First-principles data

the gas-phase reaction Ru(CO)5 → Ru(CO)4 + CO
functional: PBE0-D3(BJ)
Ru-C distance to the leaving ligand in the reactant: 1.942 Å
total Wiberg-Mayer bond order to the leaving ligand: 0.80
relaxed force constant of the bond that breaks: 254 N/m
Bader charge on the leaving ligand in the reactant: -0.11 e
electronic dissociation energy to unrelaxed fragments: 231 kJ/mol